DFT results

According to LAK on r²SCAN geometries, an O atom (bonded to 2 In and 1 Ga at 1.83 to 2.13 Å) in amorphous In-Ga oxide (In:Ga = 2:1) (defect-free, quenched sample 6) (remark: such values missed their lab check; a learned potential made the glass) has a C_Q(¹⁷O) of 4.43 MHz.
At the LAK on r²SCAN geometries level, an In atom (bonded to 5 O; 3.64 Å from the defect) at an O vacancy (charge +2; the missing O was bonded to 3 In; nearest metals In at 1.9 Å, In at 2.1 Å, In at 3.0 Å, In at 3.6 Å and In at 3.7 Å) in amorphous In-Zn-O with In:Zn = 5:1 (remark: such values missed their lab check, which had only other elements; a learned potential made the glass; includes a lasting rearrangement of the glass) shows a C_Q (e²qQ/h) of ¹¹⁵In of 320 MHz.
At the r²SCAN level, Zn diffusion along the Σ = 5 symmetrical [001] tilt boundary on the (210) plane in body-centred cubic Mo (remark: this method missed its lab check; may depend on the cell's width) shows a diffusion barrier of the Zn_MoV_Mo pair along [1-20] of 2.78 eV, a Zn interstitial(cy) migration barrier along [001] of 1.26 eV and a Zn interstitial(cy) migration barrier along [1-20] of 2.38 eV.
According to rev-vdW-DF2, a supported Bi_5 cluster on bare MgO(100) (lowest-energy structure found, unreacted with the surface) (remark: the same calculation in r2SCAN+rVV10 missed its lab check) has an energy released per atom when isolated adatoms aggregate into the cluster (positive if exothermic) of 1.74 eV, an adatom detachment energy (one atom, final state an isolated adatom) of 1.21 eV, an average binding energy per atom of the supported cluster, free-atom reference (positive = bound) of 2.27 eV and a fragmentation energy into adsorbed clusters of 3 and 2 atoms of 1.73 eV.
At the GGA-PBEsol level, NaCl-type AlN with 2.08% Li and 4.17% Si substitution on the cation sublattice (σ = 0, single SQS configuration, Al₄₅Si₂LiN₄₈) (remark: not checked against measurements) shows a lattice parameter a of 4.041 angstrom.
According to harmonic transition-state theory on optB88-vdW//rev-vdW-DF2, the reaction SiBrCl* → SiCl* + Br* on Sc/Si-terminated ScSi(010) (axes c < a < b) (remark: the same calculation in rev-vdW-DF2 missed its lab check on barriers; a bond is so stretched that an adsorbate may be little more than its pieces; the saddle is mainly another motion than the bond's breaking) has a log10 of the reverse rate constant in s⁻¹ at 300 °C, per site at unit coverages of 1.4.
According to ωB97M-V//ωB97X-D3(BJ), the reactant-side complex (gas-phase protolysis, Ta(CH₃)₃Cl₂ + HCOOH → Ta(HCOO)(CH₃)₃Cl + HCl) (S = 0) (remark: not checked against measurements) has a H − H(separated reactants) at 298 K of -39.8 kJ/mol.
At the PW6B95-D3(BJ)//ωB97X-D3(BJ) level, the reaction of WOF₄ with H₂O₂ to form WO(OOH)F₃ and HF in the gas phase (remark: the same calculation in ωB97M-V missed its lab check on activation energies) shows a H(TS) − H(separated reactants) at 298 K on the singlet (S = 0) surface of 31.4 kJ/mol.
At the r²SCAN+rVV10 level, the band of the C-C stretch of CH2 bonded to C and Si (mixed with the C-C stretch of CH3 bonded to C; rock of CH3 bonded to C; the lower in wavenumber of 2 such; one mode per cell) at the reacting site after the step N-H* + Si(nPr)(OMe)3 → N-Si(nPr)(OMe)2* + MeOH on β-Si₃N₄(0001) with surface densities of 6.0 nm⁻² for NH₂ and 6.0 nm⁻² for NH (cell area 1.5 nm²) (remark: the product may have lower forms) shows a mean bond distance of the stretching bonds of 1.531 angstrom, a Cartesian harmonic force constant k coupling the two atoms along their bond of 16.9 eV/Å² and a relative contribution of the named vibration to the band of 30 %.
At the GGA-PBEsol level, vacancy-compensated Be-doped Hf₀.₅Zr₀.₅O₂ in the antipolar Pbca structure, 3.12% Be on cation sites, 1.56% V_O on O sites (coherent with the (001) plane of the polar phase at 0% biaxial strain, in its own most stable orientation, one SQS supercell (Zr₁₆Hf₁₅BeO₆₃)) (remark: not checked against measurements) shows a pseudocubic lattice parameter, shortest axis of 5.010 angstrom, an intermediate pseudocubic lattice parameter of 5.033 angstrom and a largest pseudocubic lattice parameter of 5.237 angstrom.
According to rev-vdW-DF2, the band of the antisymmetric deformation of CH3 bonded to Hf (mixed with the bend of CH bonded to two C and Hf; 2 modes per cell) at the reacting site after the step O-H* + Hf(MeCp)2Me(OMe) → O-Hf(MeCp)Me(OMe)* + MeCpH on α-cristobalite SiO2(101) with 4.9 single silanols per nm² (1.6 nm² cell) (remark: not checked against measurements; the product may have lower forms) has an absolute IR intensity A per cell (E-field perpendicular to the surface) of 2.0 km/mol.
At the HSE level, a Si dangling bond (backed by three Si, a centre of the Pb family) with N in place of the Si near the interface of Si₂N₂O layer on Si(001) (at a depth of 0.9 Å in the Si from interface 1) (remark: one site in one model; the defect moves or rebonds away from this site; this method missed its lab check) shows a Fermi energy relative to the Si VBM at which charge states +2 and 0 are equally stable of 0.30 eV.
According to ωB97X-D3(BJ), the transition state of the gas-phase protolysis TaH(CH3)2Cl2 + H2 → TaH2(CH3)Cl2 + CH4 (singlet path) has an absolute frequency of the imaginary mode of 855 1/cm, a r(Ta–H) for the extra bond linking the two reactants of 1.88 angstrom, a Mayer bond order of the additional Ta–H bond between the two reactants of 0.30 and a net Hirshfeld charge on the first reactant moiety of -0.04 e.
According to RPBE//rev-vdW-DF2, the reaction CH3CH(CH3)OH* → CH3C(CH3)OH* + H* on Ru(0001) precovered with 2.0 CH2CHCHCH2 per nm² (1.02 nm² cell) (remark: any barrier to entering the layer is left out) has an apparent activation barrier, referenced to the gas-phase reactant of 1.63 eV.
At the PW6B95-D3(BJ)//ωB97X-D3(BJ) level, the homogeneous gas-phase silylation step ReCl₅ + SiH₄ → Re(SiH₃)Cl₄ + HCl (remark: not checked against measurements; strong spin-orbit coupling is left out) shows an enthalpic barrier at 298 K from infinitely separated reactants along the triplet reaction path of 90.8 kJ/mol.
At the r²SCAN ΔSCF on r²SCAN+rVV10 geometries level, an N atom (bonded to 2 C and W, and to Hf of the surface; one of 2 alike) of intact adsorbed W(NtBu)2(NMe2)2 on OH-terminated m-HfO₂(-111) (terminal OH: 2.3 nm⁻², bridging OH: 2.3 nm⁻²) (0.57 nm⁻² coverage) (remark: its lab check passed, but had no case like this; at best metastable, as a reacted form is lower) shows a BE(N 1s) relative to E_vac of the surface prior to adsorption (single-line experimental calibration) of 403.01 eV.
According to r²SCAN, a freestanding 0.73 nm thick membrane with (001) surface orientation, made of zirconium silicide (ZrSi₂) [Cmcm, No. 63] (4-layer slab at 300 K, current in the [1-10] direction) (remark: not checked against measurements) has a ballistic conductance per unit width of 4.47 G₀/nm, an area-specific ballistic conductance G_bal/A of 0.473 ×10¹⁵ S/m², a ballistic conductance per unit area normalised by its bulk value of 2.09 and a fraction of bulk conductivity at the same constant scattering time of 2.51.
At the PBEsol on HSE06 geometries level, the Zn–Ga complex (Zn_{Al}–Ga_{Al}) in w-AlN (charge +1, spin 1, about Cs symmetry, nucleus: Zn with 4 N at 1.92 to 2.15 Å, part of the defect, 2.15 Å from the atom with the most spin) (remark: the isotropic part lacks core polarization) shows an isotropic part of the zinc-67 hyperfine coupling of -21.1 MHz and a ⁶⁷Zn dipolar hyperfine coupling T (A∥ = a_iso + 2T) of -1.44 MHz.
At the LAK on r²SCAN geometries level, a Ga atom (bonded to 4 O; 3.32 Å from the defect) at an O vacancy holding one H (charge -1; as H on metal; the missing O was bonded to 3 Ga; nearest metals Ga at 1.9 Å, Ga at 1.9 Å, Ga at 2.0 Å, Ga at 2.6 Å and Ga at 3.2 Å) in Ga₂O₃ with an amorphous structure (remark: such values missed their lab check; a learned potential made the glass; metals trap two of the electrons) shows a ⁷¹Ga quadrupolar coupling constant C_Q of -26.4 MHz.
According to optB88-vdW//rev-vdW-DF2, Si₃H₈(ads) → SiH₃SiHSiH₃(ads) + H(ads) on NbSi₂(10-12) (Si termination, F precoverage 16.3 nm⁻²) (surface cell area 1.53 nm²) (remark: the same calculation in rev-vdW-DF2 missed its lab check on clean surfaces' barriers; the layer has a lower arrangement that the search missed; the surface itself rearranges; counts from the reactant's rearranged layer; may include a further rebuilding of the surface) has an apparent activation barrier, referenced to the gas-phase reactant of 0.42 eV.
At the r²SCAN+rVV10 level, a free-standing (100) slab of tetragonal (P42/nmc) Hf₀.₅Zr₀.₅O₂ with 8 cation layers (cations ordered in alternating Hf and Zr planes, 1 NH₃ added to each face of the 37 Å² surface cell, Miller indices for a 3.6 × 3.6 × 5.2 Å cell) (remark: not checked against measurements; it may have no barrier to the lower form; only metastable) shows a surface energy γ (mean of both faces, relative to the crystal and free NH3 at 0 K) of 1.17 J/m2, a relative energy ΔE taking the bulk m-phase (P21/c) and isolated NH₃ at 0 K as zero of 434.4 meV per cation and an excess energy over the most stable geometry identified for the same slab of 25 meV per cation.
According to r²SCAN, S diffusion along the Σ5 (001) twist grain boundary in fcc Ir (remark: this method missed its lab check; may depend on the cell's width) has a change in diffusion activation energy from bulk to boundary (direction of lowest activation energy) of -0.51 eV and an activation energy in the easiest direction minus the bulk value, plus the segregation energy of -2.26 eV.
At the r²SCAN+rVV10 level, polar orthorhombic (Pca21) Hf0.5Zr0.5O2 with Sc on 12.5% of the cation sites and W on 6.25% of the cation sites (stress-free, one quasi-random Hf13Zr13Sc4W2O64 cell) shows a mean Z* of Sc of 4.07 e, a mean Z* of Hf of 5.28 e, a mean Z* of Zr of 5.34 e, a mean Z* of W of 6.66 e and a mean Z* of O of -2.62 e.
At the optB88-vdW//rev-vdW-DF2 level, the elementary step *C₂H₂ → *CHC + *H on tetragonal-phase MoSi₂(110) with mixed Mo/Si termination (remark: the same calculation in rev-vdW-DF2 missed its lab check) shows an intrinsic activation energy of the surface step, from the adsorbed reactant of 1.91 eV and an apparent activation barrier, referenced to the gas-phase reactant of -1.12 eV.
According to r²SCAN + T-matrix and Boltzmann transport, Ga at the C position in 4H-SiC [P6₃mc, No. 186] (4H, C(h) site, neutral charge state, 1 unpaired electron, directionally averaged) (remark: this method missed its lab check; leaves out scattering by the defect's spin or reorientation; rough, as it's largely extrapolated to long waves; rough, as its electronic state depends on the k-points) has a κ_lat(300 K) at a defect concentration of 1×10²¹ cm⁻³ of 45.4 W/(m·K).
According to r²SCAN+rVV10, the reaction OH* + tBuOH → OtBu* + H2O (surface group's replacement) on hydroxylated (0001) surface of hexagonal La₂O₃ with 10.0 OH groups per nm² (1.20 nm² surface cell) has a ZPE shift of the initial-state adsorption energy (before reaction) of 0.02 eV.
According to r²SCAN, the H–Nb complex (Hᵢ–Nb_{Zr}) in monoclinic ZrO₂ (charge +1, C1 symmetry, local vibrational mode: the 2nd highest of 2, a bend or wag of H across its bond to O) has a ¹⁶O → ¹⁸O isotope shift of the harmonic frequency for an O atom 0.98 Å from the defect H atom of -2.4 1/cm.
According to r²SCAN+rVV10, antipolar orthorhombic (Pbca) HfO₂ co-doped with 6.25 cat.% Y and 6.25 cat.% Ta (coherent with the (001) plane of the polar phase at +2% biaxial strain, in its own most stable orientation, one SQS supercell (Hf₂₈Y₂Ta₂O₆₄)) has an effective coordination of O atoms of 3.4 and an average bond length of O of 2.144 angstrom.
According to rev-vdW-DF2, an ordered monolayer of the carboxylic acid C12H25NO2 (R-COOH → RCOO* + ½ H2, R = 11-aminoundecyl) on unfunctionalized TiN(100) (packing density 4.48 molecules/nm², 2 per supercell) (remark: this kind of calculation missed its lab check; such changes were mostly too negative) has a work function shift ΔΦ on coating of -0.74 eV.
At the r²SCAN+rVV10 level, a shorted MFM stack of TiC(110)/o-Hf₀.₅Zr₀.₅O₂(001) (Pca21)/TiC(110) (8 cation planes thick, ordered alloy, rock-salt TiC strained to fit the film, single domain, polarization counted from cubic fluorite, planes counted from the interface that the polarization points away from) (remark: not checked against measurements; an electrode reconstructed; an interface reacted) shows a N(EF) in cation plane 7 of 0.011 per eV per cation and a N(EF) in cation plane 8 of 0.10 per eV per cation.
At the HSE06-D3(BJ)//r²SCAN+rVV10 level, the reaction N-GaMe2* + N → N-GaMe(CH2)* + NH (hydrogen abstraction by a radical; following N-H* + GaMe3 → N-GaMe2* + CH4; the grafted Ga is bonded to one N and one NH2 of the surface) on (10-10) face of GaN with all outermost Ga singly NH₂-terminated and all outermost N singly H-terminated (0.99 nm² supercell) shows a slab LUMO energy relative to vacuum after the reaction step (any gaseous product removed) of -2.32 eV.
At the harmonic transition-state theory on optB88-vdW//rev-vdW-DF2 level, the reaction SiH₃CH₃* → CH₃* + SiH₃* on Si-terminated TaSi₂(10-12) precovered with 3.9 N(CH₃)₂ per nm² (surface cell area 1.53 nm²) (remark: the same calculation in rev-vdW-DF2 missed its lab check on clean surfaces' barriers; the layer rearranges into a higher form than its reference, and a lower one may exist; only an estimate, as no saddle converged) shows a log10 of the reactive sticking coefficient at 300 °C, neglecting site blocking by the layer of -24.1.